| formula | space group | system | method | remark | substitution energy [eV] |
|---|---|---|---|---|---|
| Al8Pt | I4/mmm, #139 | nickel atom occupying a platinum lattice site (NiPt), site fraction 1/8 | DFT-HSE06 | doubtful: it includes the strain energy of another functional's geometry | 1.37 |
| In12La3Mg | P4/mmm, #123 | hafnium atom occupying a lanthanum lattice site (HfLa) (site 1 of 2), site fraction 1/6 | DFT-r2SCAN | doubtful | 2.12 |
| wurtzite-stannite Cu2HgSe4Si | - | thallium atom occupying a mercury lattice site (TlHg), site fraction 1/4 | vdW-DF3-opt2 | doubtful: it includes the strain energy of another functional's geometry | 0.19 |
| TiS3 | P21/m | Co substituting for Ti, 1 in 8 | SOGGA | doubtful: it includes the strain energy of another functional's geometry | 4.52 |
| LiNbO3-type ZnTiO3 | R3c | Mo substituting for Zn, 1 in 8 | DFT-PBEsol | - | 1.10 |
| wurtz-stannite Cu2HgS4Si | - | arsenic atom occupying a silicon lattice site (AsSi), site fraction 1/4 | DFT-HSE06 | doubtful: it includes the strain energy of another functional's geometry | 3.17 |
| Ta3Mo2 | R-3m | Zr substituting for Ta (next to 7 Mo and 7 Ta), 1 in 21 | BEEF-vdW | doubtful: it includes the strain energy of another functional's geometry | 0.55 |
| C4Hf3Zr | P4/mmm, #123 | tantalum atom occupying a hafnium lattice site (TaHf) (site 1 of 2), site fraction 1/12 | DFT-PBEsol | - | 0.29 |
| HfZr3N2 | Cmmm | Mo substituting for Hf, 1 in 4 | PET-OMat-S (machine-learned potential) | - | 1.44 |
| rock-salt BaO | Fm-3m | H substituting for O, 1 in 16 | SevenNet-l3i5 (machine-learned potential) | - | 3.58 |
| La2Zn5Sn | P21/m | Y substituting for La (15-fold site), 1 in 8 | DFT-r2SCAN | - | 0.03 |
| C15 TiCo2 | Fd-3m | Ta substituting for Co, 1 in 16 | DFT (LDA) | doubtful: it includes the strain energy of another functional's geometry | 0.78 |